{"formula": "spinel Y2CdSe4", "sg": "Fd-3m", "xc": "r²SCAN+rVV10", "magnetization M [μB per atom]": 0.0}
{"formula": "monoclinic Pr₄Co₂Sn₅", "sg": "C2/m", "xc": "r2SCAN", "remark": "4f moments left out", "magnetization M [μB per atom]": 0.0}
{"formula": "Na3Sn4S8", "sg": "C2/m", "xc": "r²SCAN+rVV10", "magnetization M [μB per atom]": 0.0}
{"formula": "BaAg2GeS4", "sg": "I222", "xc": "r²SCAN+rVV10", "magnetization M [μB per atom]": 0.0}
{"formula": "orthorhombic Y₃Cu₂Ga₃", "sg": "Cmcm", "xc": "r2SCAN", "magnetization M [μB per atom]": 0.0}
{"formula": "orthorhombic YGaN₂", "sg": "Pmc2₁", "xc": "HSE06", "magnetization M [μB per atom]": 0.0}
{"formula": "trigonal Nb₃W₂Mo₄", "sg": "P3̄m1", "xc": "vdW-DF3-opt2", "magnetization M [μB per atom]": 0.0}
{"formula": "AuGeAs", "sg": "C2", "xc": "r²SCAN+rVV10", "magnetization M [μB per atom]": 0.0}
{"formula": "orthorhombic Sc₄ZnS₂", "sg": "Cmcm", "xc": "r2SCAN", "magnetization M [μB per atom]": 0.0}
{"formula": "hexagonal Zr₆PtSb₂", "sg": "P6̄2m", "xc": "r2SCAN", "magnetization M [μB per atom]": 0.0}
{"formula": "rhombohedral CrF₃", "sg": "R3̄c", "xc": "r2SCAN", "magnetization M [μB per atom]": 0.0}
{"formula": "rhombohedral Ti₅Sn₂C₃", "sg": "R3̄m", "xc": "r2SCAN", "magnetization M [μB per atom]": 0.0}
{"formula": "orthorhombic Sc₂Rh₃Au₃", "sg": "Pmmm", "xc": "r2SCAN", "magnetization M [μB per atom]": 0.0}
{"formula": "tetragonal Sr₂GeO₄", "sg": "I4/mmm", "xc": "HSE06", "magnetization M [μB per atom]": 0.0}
{"formula": "monoclinic OsSbTe", "sg": "P2₁/c", "xc": "r²SCAN+rVV10", "magnetization M [μB per atom]": 0.0}
{"formula": "rhombohedral ordered YMg₁.₅Zn₁.₅", "sg": "R3m", "xc": "r2SCAN", "magnetization M [μB per atom]": 0.0}
{"formula": "CdAl10O16", "sg": "R3m", "xc": "r2SCAN", "magnetization M [μB per atom]": 0.0}
{"formula": "TiZnAl2", "sg": "P4/mmm", "xc": "r2SCAN", "magnetization M [μB per atom]": 0.0}
{"formula": "FeSi-type PdGa", "xc": "r2SCAN", "magnetization M [μB per atom]": 0.0}
{"formula": "hexagonal HfTaPt₆", "sg": "P6₃/mmc", "xc": "r2SCAN", "magnetization M [μB per atom]": 0.0}
{"formula": "LaNi4Rh", "sg": "Cmmm", "xc": "r2SCAN", "magnetization M [μB per atom]": 0.4}
{"formula": "tetragonal BaSr₃Ti₄O₁₂", "sg": "P4/mmm", "xc": "r²SCAN+rVV10", "magnetization M [μB per atom]": 0.0}
{"formula": "orthorhombic MgGa₂SnN₄", "sg": "Pmn2₁", "xc": "rev-vdW-DF2", "magnetization M [μB per atom]": 0.0}
{"formula": "CaAgIn4", "sg": "Cmcm", "xc": "PBEsol", "magnetization M [μB per atom]": 0.0}